Computed values

MACE-MPA-0 (machine-learned potential) gives TiIr$_4$Ta$_3$ (space group P4/mmm, no. 123) a lowest optical phonon at the zone centre (negative if imaginary) of 45.69 cm⁻¹.
PBEsol predicts that MoWO$_6$ (space group P4/mmm, no. 123) has a lowest optical phonon at the zone centre (negative if imaginary) of -377.4 cm⁻¹.